MACE-MPA-0 (machine-learned potential) run on TaVSi (No. 74) finished: lowest zone-center optical phonon frequency (negative if imaginary) = 109.5 1/cm